Relaxed structures from a DFT study of Sn on Ga's site at the As core of the 30° Shockley partial in GaAs (F-43m)

They can include metastable forms and reference structures, such as a clean host or a free molecule. Learned potentials proposed many of the starting structures, and made any amorphous part.

The defect in the dipole's cell (As288Ga287Sn, charge -1), relaxed in r2SCAN:
576
Lattice="21.4436 -19.6645 0.9696 20.3312 19.6645 -0.8532 0 0 16.0337" pbc="T T T"
As 12.497 9.412 -0.36
Ga 28.73 10.251 -0.29
As 17.197 6.134 -0.185
As 24.156 6.129 -0.152
Ga 19.518 6.944 -0.152
Ga 26.462 6.95 -0.206
As 19.493 9.398 -0.163
As 26.433 9.401 -0.21
Ga 14.831 10.219 -0.233
Ga 21.81 10.214 -0.157
As 14.855 12.679 -0.204
Ga 24.127 13.492 -0.152
Ga 17.26 3.681 -0.121
Ga 24.221 3.676 -0.099
As 21.814 12.668 -0.121
Ga 17.188 13.489 -0.13
As 24.16 15.943 -0.074
Ga 15.158 0.414 0.025
Ga 22.031 0.402 0.045
As 17.248 15.943 -0.042
Ga 19.58 16.776 -0.013
Ga 26.861 -2.857 0.236
Ga 12.942 -2.93 0.255
As 29.294 -6.938 0.402
Ga 10.703 -6.178 0.434
As 10.664 -3.747 0.429
As 31.641 -3.586 0.395
Ga 31.622 -6.067 0.496
As 8.393 -6.979 0.593
Ga 6.133 -2.876 0.722
Ga 33.997 -2.807 0.863
As 6.237 -0.413 0.896
Ga 3.972 0.42 0.944
As 41.202 -0.426 1.117
Ga 38.921 0.411 1.171
As 4.231 2.874 1.21
As 34.157 -0.365 1.282
Ga 6.597 3.663 1.286
As 6.642 6.13 1.38
Ga 34.488 3.748 1.507
As 34.528 6.189 1.535
Ga 8.98 6.928 1.555
Ga 11.328 10.255 1.618
As 11.411 2.927 1.683
As 32.188 2.997 1.674
As 13.694 6.144 1.723
Ga 29.911 7.009 1.669
As 29.891 9.448 1.69
As 9.311 -0.614 1.753
Ga 13.769 3.691 1.8
Ga 27.681 3.686 1.849
As 27.625 6.142 1.789
Ga 16.024 6.953 1.805
As 16.005 9.408 1.785
As 22.964 9.392 1.844
Ga 18.331 10.218 1.839
Ga 25.273 10.209 1.805
As 25.264 12.657 1.838
As 18.433 2.858 1.907
As 25.385 2.859 1.909
Ga 20.747 3.672 1.918
As 20.682 6.124 1.861
Ga 22.994 6.94 1.853
As 18.344 12.673 1.876
Ga 20.666 13.493 1.894
As 23.224 -0.42 2.045
As 30.041 -0.408 1.953
Ga 25.522 0.406 2.008
As 20.717 15.947 1.98
Ga 23.039 16.781 1.958
As 16.256 -0.417 2.081
Sn 11.623 0.344 2.12
Ga 18.561 0.407 2.053
As 18.727 -16.79 2.212
Ga 21.042 -15.961 2.182
As 21.046 -3.687 2.186
Ga 16.395 -2.871 2.203
Ga 23.358 -2.871 2.19
As 21.108 -13.505 2.255
Ga 16.5 -12.67 2.311
Ga 23.429 -12.686 2.268
As 16.505 -10.22 2.33
As 23.452 -10.229 2.292
Ga 18.813 -9.407 2.29
Ga 25.777 -9.419 2.337
As 18.792 -6.954 2.268
As 25.77 -6.961 2.307
Ga 14.146 -6.148 2.338
Ga 21.103 -6.14 2.256
As 14.098 -3.693 2.282
As 28.052 -3.679 2.284
Ga 30.371 -2.82 2.32
Ga 11.867 -9.402 2.446
Ga 28.093 -6.136 2.379
Ga 32.166 0.657 2.376
As 30.45 -10.259 2.486
As 11.839 -6.951 2.453
As 32.792 -6.933 2.536
Ga 9.52 -2.908 2.465
Ga 7.234 -6.189 2.621
As 7.242 -3.756 2.691
Ga 35.134 -6.149 2.759
As 35.187 -3.692 2.845
Ga 37.544 -2.891 2.941
As 2.858 -0.418 2.964
Ga 0.567 0.415 3.032
Ga 7.493 0.396 2.957
As 37.779 -0.438 3.155
Ga 35.5 0.365 3.249
As 7.768 2.837 3.317
As 35.615 2.853 3.46
Ga 10.127 3.608 3.643
As 10.158 6.089 3.606
Ga 33.377 7.003 3.551
Ga 31.084 3.853 3.688
As 31.05 6.268 3.677
Ga 12.491 6.934 3.704
As 12.495 9.409 3.652
Ga 28.739 10.231 3.72
As 28.842 2.865 3.84
As 17.193 6.128 3.827
Ga 26.467 6.954 3.8
As 19.492 9.395 3.845
As 26.434 9.403 3.798
Ga 14.827 10.223 3.778
As 14.847 12.685 3.807
As 14.932 2.855 3.851
As 21.919 2.854 3.931
Ga 17.26 3.675 3.894
Ga 24.221 3.674 3.907
As 24.162 6.127 3.854
Ga 19.515 6.941 3.859
Ga 21.81 10.213 3.852
As 21.816 12.668 3.889
Ga 17.181 13.49 3.883
Ga 24.131 13.489 3.861
As 24.17 15.945 3.942
As 19.761 -0.417 4.05
Ga 22.058 0.403 4.034
Ga 28.914 0.384 3.977
As 17.235 15.946 3.977
Ga 19.567 16.777 3.998
As 26.631 -0.421 4.054
Ga 15.113 0.414 4.091
As 22.188 -16.786 4.178
Ga 17.578 -15.966 4.233
Ga 24.521 -15.961 4.189
As 17.575 -3.69 4.202
As 24.535 -3.694 4.217
Ga 19.877 -2.869 4.177
As 17.642 -13.508 4.297
As 24.588 -13.502 4.274
Ga 19.953 -12.687 4.266
Ga 26.922 -12.692 4.341
As 19.969 -10.23 4.29
Ga 15.348 -9.409 4.342
Ga 22.285 -9.414 4.292
As 15.325 -6.962 4.324
As 22.27 -6.959 4.268
Ga 17.629 -6.143 4.27
Ga 24.59 -6.148 4.295
Ga 12.94 -2.934 4.31
Ga 26.85 -2.866 4.252
As 12.821 -0.472 4.32
As 13.043 -10.223 4.418
As 26.952 -10.228 4.357
As 29.297 -6.934 4.41
As 31.656 -3.583 4.4
Ga 29.284 -9.408 4.463
Ga 10.675 -6.139 4.48
Ga 31.627 -6.066 4.501
As 10.629 -3.672 4.505
As 8.386 -6.99 4.607
Ga 6.157 -2.906 4.741
Ga 34.035 -2.845 4.855
As 6.331 -0.442 4.931
Ga 32.249 0.654 4.858
Ga 4.04 0.417 4.979
As 41.159 -0.423 5.129
Ga 38.869 0.413 5.203
As 4.237 2.877 5.222
As 34.368 -0.431 5.276
Ga 6.587 3.689 5.304
As 6.64 6.147 5.39
Ga 34.509 3.754 5.479
As 34.535 6.193 5.531
As 32.226 2.978 5.636
Ga 8.98 6.937 5.573
Ga 11.326 10.258 5.628
As 11.378 2.781 5.719
As 13.676 6.111 5.737
Ga 29.905 7.009 5.71
As 29.892 9.444 5.714
Ga 13.717 3.645 5.821
Ga 27.672 3.687 5.827
As 27.619 6.141 5.798
Ga 16.008 6.935 5.815
As 15.997 9.394 5.792
Ga 18.325 10.208 5.847
Ga 25.274 10.204 5.816
As 30.24 -0.35 5.948
As 18.445 2.857 5.915
As 25.378 2.857 5.917
Ga 20.755 3.673 5.926
As 20.686 6.125 5.869
Ga 22.998 6.939 5.858
As 22.964 9.39 5.852
As 18.341 12.664 5.882
As 25.261 12.651 5.854
Ga 20.662 13.487 5.901
Ga 18.615 0.408 6.042
Ga 25.486 0.404 6.042
As 20.711 15.942 5.983
Ga 23.028 16.779 5.966
As 16.331 -0.426 6.066
As 23.199 -0.424 6.064
As 18.716 -16.788 6.223
Ga 21.035 -15.96 6.193
As 21.045 -3.689 6.195
Ga 16.421 -2.882 6.203
Ga 23.354 -2.874 6.199
As 21.104 -13.503 6.264
Ga 16.506 -12.668 6.314
Ga 23.426 -12.683 6.278
As 16.507 -10.22 6.337
As 23.452 -10.225 6.301
Ga 18.815 -9.408 6.297
Ga 25.779 -9.412 6.35
As 18.792 -6.956 6.276
As 25.777 -6.952 6.317
Ga 14.168 -6.179 6.342
Ga 21.102 -6.142 6.264
As 14.135 -3.73 6.288
As 28.074 -3.659 6.288
Ga 30.399 -2.783 6.319
Ga 11.589 0.383 6.317
Ga 11.881 -9.447 6.435
As 11.87 -7.011 6.425
Ga 28.104 -6.121 6.386
As 30.448 -10.253 6.497
As 32.788 -6.931 6.547
Ga 7.234 -6.207 6.64
Ga 9.528 -3.006 6.629
As 7.226 -3.77 6.73
Ga 35.128 -6.146 6.778
As 35.171 -3.688 6.879
As 2.839 -0.418 6.949
Ga 37.521 -2.877 6.958
Ga 0.56 0.419 7.012
Ga 7.332 0.42 7.021
As 37.694 -0.417 7.197
As 9.507 -0.624 7.305
Ga 35.403 0.447 7.331
As 7.75 2.846 7.323
As 35.595 2.905 7.479
Ga 10.141 3.594 7.647
As 10.153 6.078 7.612
Ga 33.378 6.98 7.558
Ga 31.084 3.729 7.675
As 31.071 6.179 7.676
Ga 12.485 6.931 7.712
As 12.492 9.406 7.658
Ga 28.728 10.23 7.732
As 28.812 2.886 7.839
As 17.198 6.132 7.833
Ga 26.462 6.942 7.812
As 26.431 9.391 7.809
Ga 14.827 10.214 7.785
As 14.851 12.675 7.812
Ga 28.997 0.441 7.912
As 14.951 2.849 7.851
As 21.921 2.853 7.942
Ga 17.264 3.68 7.897
Ga 24.223 3.674 7.917
As 24.156 6.126 7.864
Ga 19.518 6.943 7.866
As 19.491 9.396 7.854
Ga 21.808 10.211 7.861
As 21.808 12.664 7.899
Ga 17.183 13.486 7.887
Ga 24.12 13.483 7.874
As 26.698 -0.409 8.031
As 17.24 15.941 7.973
As 24.14 15.935 7.953
Ga 19.569 16.775 8.002
As 19.757 -0.419 8.07
Ga 15.216 0.409 8.061
Ga 22.048 0.401 8.056
As 22.186 -16.784 8.185
Ga 17.576 -15.959 8.247
Ga 24.518 -15.958 8.202
As 17.58 -3.694 8.216
As 24.542 -3.686 8.224
Ga 19.879 -2.871 8.187
As 12.972 -0.468 8.158
As 17.638 -13.501 8.308
As 24.585 -13.501 8.282
Ga 19.95 -12.684 8.276
As 19.97 -10.227 8.299
Ga 22.286 -9.41 8.301
As 15.329 -6.977 8.34
As 22.273 -6.955 8.277
Ga 17.63 -6.148 8.281
Ga 24.593 -6.142 8.303
Ga 12.987 -2.933 8.297
Ga 26.86 -2.857 8.253
Ga 26.92 -12.697 8.359
As 13.04 -10.242 8.429
As 26.95 -10.231 8.37
Ga 15.346 -9.425 8.353
As 29.292 -6.933 8.421
As 31.64 -3.584 8.412
Ga 29.281 -9.407 8.474
Ga 10.736 -6.308 8.474
Ga 31.621 -6.065 8.513
As 10.757 -3.901 8.491
As 8.396 -7.004 8.619
Ga 6.109 -2.895 8.761
Ga 33.997 -2.805 8.879
As 6.148 -0.43 8.957
Ga 3.905 0.431 9.008
As 41.182 -0.425 9.119
Ga 38.906 0.413 9.178
As 4.218 2.878 9.239
As 34.158 -0.363 9.296
Ga 6.588 3.663 9.332
As 6.638 6.129 9.407
Ga 34.488 3.748 9.524
As 34.527 6.189 9.553
Ga 8.98 6.926 9.582
Ga 11.325 10.254 9.635
As 11.428 2.796 9.705
As 32.188 2.997 9.692
As 13.69 6.127 9.739
Ga 29.91 6.997 9.688
As 29.896 9.433 9.71
Ga 13.741 3.667 9.816
As 27.623 6.135 9.807
Ga 16.017 6.945 9.822
As 16 9.401 9.802
Ga 25.276 10.21 9.822
As 9.58 -0.637 9.86
As 18.444 2.859 9.922
As 25.384 2.857 9.927
Ga 20.753 3.675 9.933
Ga 27.68 3.681 9.867
As 20.686 6.127 9.877
Ga 22.998 6.942 9.869
As 22.966 9.393 9.861
Ga 18.326 10.214 9.856
As 18.336 12.669 9.893
As 25.27 12.658 9.857
Ga 20.657 13.487 9.913
As 30.04 -0.407 9.971
Ga 25.523 0.404 10.026
As 20.697 15.941 9.996
Ga 23.012 16.776 9.981
As 16.332 -0.422 10.091
As 23.226 -0.42 10.065
Ga 11.777 0.375 10.1
Ga 18.611 0.41 10.066
As 18.721 -16.788 10.229
Ga 21.035 -15.957 10.201
As 21.049 -3.687 10.205
Ga 16.426 -2.876 10.216
Ga 23.359 -2.871 10.208
As 21.103 -13.501 10.272
Ga 16.5 -12.673 10.329
Ga 23.424 -12.684 10.287
As 23.448 -10.227 10.31
Ga 18.813 -9.408 10.307
As 18.794 -6.956 10.288
As 25.767 -6.959 10.327
Ga 21.104 -6.14 10.273
As 14.144 -3.723 10.298
As 28.05 -3.677 10.302
Ga 30.37 -2.82 10.338
As 16.506 -10.225 10.35
Ga 25.775 -9.417 10.361
Ga 14.171 -6.174 10.351
Ga 28.091 -6.133 10.397
Ga 32.166 0.657 10.394
As 30.447 -10.259 10.504
Ga 11.891 -9.471 10.462
As 11.889 -7.044 10.471
Ga 9.581 -3.033 10.452
As 32.79 -6.934 10.553
Ga 7.243 -6.186 10.643
As 7.256 -3.747 10.713
Ga 35.132 -6.149 10.775
As 35.184 -3.692 10.862
Ga 7.482 0.353 10.917
Ga 37.54 -2.89 10.958
As 2.772 -0.424 10.985
Ga 0.507 0.421 11.046
As 37.777 -0.437 11.17
Ga 35.498 0.366 11.266
As 7.805 2.796 11.32
As 35.612 2.855 11.479
Ga 10.176 3.578 11.639
As 10.164 6.068 11.611
Ga 33.381 6.994 11.58
Ga 31.084 3.851 11.707
As 31.051 6.265 11.697
Ga 12.489 6.933 11.714
As 12.494 9.408 11.665
Ga 28.739 10.231 11.735
As 17.198 6.132 11.841
Ga 26.467 6.953 11.817
As 26.435 9.401 11.815
Ga 14.826 10.222 11.794
As 14.845 12.684 11.824
As 14.946 2.855 11.855
As 21.92 2.855 11.95
As 28.841 2.864 11.859
Ga 17.261 3.679 11.905
Ga 24.221 3.674 11.925
As 24.162 6.127 11.871
Ga 19.518 6.944 11.874
As 19.493 9.397 11.862
Ga 21.81 10.214 11.869
As 21.814 12.666 11.904
Ga 17.178 13.489 11.901
Ga 24.127 13.49 11.876
As 24.164 15.941 11.949
Ga 28.913 0.383 11.997
As 17.229 15.944 11.994
Ga 19.558 16.776 12.018
As 12.871 -0.443 12.137
As 19.772 -0.416 12.079
As 26.629 -0.42 12.075
Ga 15.14 0.407 12.056
Ga 22.064 0.404 12.059
As 22.175 -16.784 12.197
Ga 24.51 -15.956 12.217
As 17.582 -3.69 12.229
As 24.532 -3.692 12.238
Ga 19.882 -2.868 12.199
Ga 17.574 -15.965 12.252
As 17.639 -13.506 12.318
As 24.582 -13.499 12.293
Ga 19.949 -12.685 12.286
As 19.966 -10.228 12.31
Ga 22.282 -9.412 12.311
As 22.267 -6.957 12.289
Ga 17.633 -6.142 12.292
Ga 24.587 -6.146 12.315
Ga 12.956 -2.902 12.278
Ga 26.849 -2.865 12.271
Ga 26.921 -12.702 12.371
As 26.952 -10.235 12.378
Ga 15.35 -9.414 12.365
As 15.332 -6.968 12.351
As 29.296 -6.934 12.427
As 31.656 -3.583 12.417
As 13.049 -10.237 12.457
Ga 29.282 -9.409 12.48
Ga 10.716 -6.211 12.461
Ga 31.626 -6.066 12.518
As 10.698 -3.782 12.469
As 8.401 -6.993 12.621
Ga 6.139 -2.872 12.753
Ga 34.036 -2.845 12.873
As 6.248 -0.419 12.91
Ga 32.251 0.652 12.878
Ga 3.982 0.413 12.964
As 41.139 -0.424 13.157
Ga 38.856 0.412 13.226
As 4.233 2.868 13.234
As 34.371 -0.432 13.296
Ga 6.608 3.628 13.321
As 6.648 6.107 13.404
Ga 34.509 3.754 13.503
As 34.535 6.194 13.562
Ga 8.982 6.925 13.574
Ga 11.326 10.255 13.642
As 9.421 -0.583 13.708
As 11.422 2.794 13.711
As 32.226 2.977 13.656
As 13.69 6.127 13.745
Ga 29.905 7.014 13.727
As 29.892 9.449 13.732
Ga 13.73 3.667 13.818
Ga 27.672 3.689 13.845
As 27.619 6.144 13.816
Ga 16.017 6.946 13.828
As 16.002 9.402 13.807
Ga 25.277 10.214 13.83
As 18.442 2.86 13.93
As 25.377 2.859 13.936
Ga 20.752 3.675 13.943
As 20.687 6.128 13.885
Ga 22.999 6.943 13.875
As 22.967 9.395 13.868
Ga 18.329 10.213 13.863
As 18.343 12.667 13.898
As 25.271 12.662 13.863
Ga 20.664 13.489 13.917
As 30.241 -0.35 13.966
As 20.713 15.942 13.997
Ga 23.031 16.778 13.976
As 16.311 -0.418 14.074
As 23.196 -0.422 14.091
Ga 11.584 0.345 14.072
Ga 18.599 0.41 14.061
Ga 25.484 0.405 14.064
As 18.711 -16.789 14.242
Ga 21.029 -15.958 14.213
As 21.042 -3.687 14.22
Ga 16.409 -2.872 14.221
Ga 23.352 -2.872 14.221
As 21.101 -13.502 14.283
Ga 16.505 -12.666 14.337
Ga 23.423 -12.681 14.297
As 23.452 -10.224 14.319
Ga 18.813 -9.405 14.319
As 18.789 -6.952 14.302
As 25.777 -6.952 14.334
Ga 21.1 -6.14 14.286
As 14.121 -3.71 14.286
As 28.075 -3.659 14.306
Ga 30.399 -2.783 14.337
As 16.505 -10.217 14.363
Ga 25.779 -9.412 14.367
Ga 14.161 -6.16 14.353
Ga 28.104 -6.122 14.403
As 30.448 -10.261 14.508
Ga 11.879 -9.433 14.468
As 11.866 -6.996 14.461
Ga 9.538 -2.869 14.467
As 32.788 -6.933 14.564
Ga 7.242 -6.17 14.645
As 7.256 -3.735 14.719
Ga 35.128 -6.147 14.795
As 35.171 -3.688 14.898
Ga 37.522 -2.879 14.979
As 2.829 -0.421 14.959
Ga 7.568 0.329 14.976
Ga 0.556 0.418 15.034
As 37.697 -0.419 15.226
As 7.785 2.797 15.345
Ga 35.405 0.444 15.355
As 35.597 2.901 15.499
Ga 10.13 3.612 15.595
As 10.162 6.091 15.618
Ga 33.373 6.997 15.586
Ga 31.085 3.734 15.692
As 31.07 6.185 15.694
Ga 12.494 6.939 15.718
Ga 28.999 0.443 15.929
As 14.943 2.858 15.859
As 28.813 2.888 15.856
As 12.897 -0.474 16.035
As 26.7 -0.409 16.049
As 21.917 2.854 15.961
As 19.732 -0.415 16.096
As 22.188 -16.785 16.198
Ga 24.523 -15.959 16.211
As 17.562 -3.685 16.239
As 24.543 -3.686 16.242
Ga 19.866 -2.868 16.209
Ga 17.577 -15.96 16.267
As 17.64 -13.502 16.328
As 24.588 -13.502 16.296
Ga 19.951 -12.684 16.296
As 19.971 -10.227 16.318
Ga 22.287 -9.411 16.319
As 22.274 -6.955 16.295
Ga 17.619 -6.139 16.303
Ga 24.594 -6.141 16.32
Ga 26.927 -12.706 16.363
As 26.953 -10.238 16.38
Ga 15.339 -9.407 16.375
As 15.313 -6.956 16.362
As 13.032 -10.22 16.464
Ga 29.284 -9.413 16.486
